At the r²SCAN level, V2ZnMg3O8 (space group No. 166) (+2.4% [0001] uniaxial strain) shows a calculated band gap of 0.00 eV. At the r²SCAN level, Rb2Sb2OSe3 (space group No. 1) shows a calculated band gap of 2.27 eV.